| compound | space group | case | functional | result |
|---|---|---|---|---|
| VTaO₅ | P4/n, no. 85 | - | r²SCAN+rVV10 | calculated VBM–CBM gap 2.4 eV |
| CdTe₂ | Pa-3, no. 205 | temperature: 600, bands: hse06, carriers: holes, doping: 19 | strained cells' stresses (r²SCAN+rVV10) | longitudinal elastic modulus (AMSET input) 70 GPa |
| AgBaTeF | P4/nmm, no. 129 | - | r2SCAN meta-GGA | volume 25 Å^3/atom |
| ScTb₃BaLi₂Te₆ | R3m, no. 160 | - | r²SCAN, from the optical spectrum | intraband plasma frequency 2.79 eV |
| ordered In₀.₅Ga₀.₅Te | P6₃mc, no. 186 | - | HSEsol | magnetic moment 0.0 μ_B/atom |
| Ba₆LaYB₆O₁₈ | R-3, no. 148 | temperature: 300 | r2SCAN meta-GGA | lattice thermal conductivity along [001] at 300 K obtained by solving the BTE with r2SCAN force constants 1.42 W/mK |
| ordered W₀.₇₅Mo₀.₂₅ | Pm-3n, no. 223 | - | r²SCAN+rVV10 | formation enthalpy 0.1 eV per atom |
| Sc2Ir5Ge | Pbam | - | r2SCAN meta-GGA | G-modulus 120 GPa; elastic modulus 308 GPa |
| HfSi₂O₃N₂ | Cm, no. 8 | - | r2SCAN meta-GGA | formation enthalpy -2.4 eV per atom |
| B2 MgLa | - | - | DFT (PBEsol) | theoretical density 4.53 g/cm3; ΔE vs. competing phases -7 meV/atom; DOS at EF 1.04 per eV per atom |
| RhSbTe | P2₁3, no. 198 | temperature: 300 | Boltzmann equation in PET-MAD, on a structure that the potential relaxed and DFT didn't | average lattice thermal conductivity at 300 K from the Boltzmann transport equation with a machine-learned potential 17.67 W/mK; lattice thermal conductivity along the most conductive direction at 300 K from the Boltzmann transport equation with a machine-learned potential 17.67 W/mK; lattice contribution to the thermal conductivity at 300 K, minimized over direction (Boltzmann equation, ML interatomic potential) 17.67 W/mK; lattice thermal conductivity anisotropy ratio κ_max/κ_min at 300 K (BTE, machine-learned potential) 1.00; κL,avg (300 K, isotopically pure, BTE, MLIP) 18.55 W/mK; average phonon linewidth as a percentage of frequency at 300 K from a BTE calculation with a machine learning potential (MLP) 0.25 % |
| BeSiO₃ | Ibam, no. 72 | - | DD-RSH-CAM | calculated VBM–CBM gap 10.3 eV |
| ScRu3B | Pm-3m | - | Meep, on r²SCAN | wire-grid polarizer extinction ratio at 365 nm 41.5 dB; transmittance of the wire-grid polariser at a wavelength of 365 nm 64 % |
| In₃Zn₂ | I-43d, no. 220 | - | r2SCAN meta-GGA | theoretical density 6.60 g/cm3; E_coh 1.85 eV per atom; DOS at EF 0.436 per eV per atom |
| BaRu2O8 | C2/m | (110) surface | r2SCAN meta-GGA | E_vac − EF 6.0 eV |
| Al₂Mo(10-10) slab | P6₂22, no. 180 | - | r2SCAN meta-GGA | E_vac − EF 4.0 eV |